Computed values

RbLiSnF6 (P312), (11-20) surface, 8.1 Å film by SevenNet-l3i5 (machine-learned potential) -> surface energy 0.6 J/m²
ScHfZn2 (Fm-3m), (110) surface, 9.3 Å film by LDA (remark: doubtful: it includes the strain energy of another functional's geometry) -> surface energy 2.0 J/m²
Rb2TlBr3 (Immm), (010) surface, 10.1 Å film by r2SCAN -> surface energy 0.1 J/m²
tetragonal Y2PtAg(110) (P4/mmm, #123), 9.9 Å thick film by r²SCAN+SOC -> surface energy 1.0 J/m²